Computed values

Formula & Space group & Method & Result \\
\hline
C6H8AgN3O2 & P21 & r2SCAN+rVV10 & shear modulus of elasticity 8.7 GPa; tensile modulus 23.5 GPa; Poisson's ratio 0.34; mass density 2.38 g/cm^3; bulk modulus −V(∂P/∂V) 18.8 GPa; universal anisotropic index 10 \\
Sr3Ge4Si2 & C2/m & r2SCAN & Vzz at the Si nucleus 3.01 ×10²¹ V/m²; electric field gradient asymmetry η at the silicon nucleus 0.19 \\
TaMo₂O₈ & #8 & HSE06 & calculated band gap 1.88 eV \\
V₂MnIr & #216 & r2SCAN & V 3d partial density of states at the Fermi level per eV per V atom 0.076; Mn 3d partial density of states at the Fermi level per eV per Mn atom 0.051; Ir 5d partial density of states at the Fermi level per eV per Ir atom 0.022 \\
La3MnWO6S3 & P63/m & r2SCAN & size of the O NMR quadrupolar coupling CQ 2.33 MHz; highest nuclear quadrupole resonance frequency of oxygen 0.630 MHz; Vzz at the S nucleus 9.95 ×10²¹ V/m²; electric field gradient asymmetry η at the sulfur nucleus 0.27; size of the S NMR quadrupolar coupling CQ 16.7 MHz; highest nuclear quadrupole resonance frequency of sulfur 8.44 MHz \\
Fe₃Co & #166 & r2SCAN & real part of the dielectric function at 633 nm -0.75; dielectric loss factor ε″ at 633 nm wavelength 19 \\
Hf₂Ir₃Pt₃ & #47 & r2SCAN & mean atomic volume 15.6 A^3/atom \\
Ru₂MnAl & #123 & r2SCAN & wavelength of the dip in reflectivity 500 nm; R at the reflectance dip 48 % \\